Calculated properties

Ba2HfS4 (space group P2_1/m, monoclinic), neutral S vacancy defect (site 3 of 3), 28-atom cell, from the pure elements; r2SCAN; formation energy E_f: 4.78 eV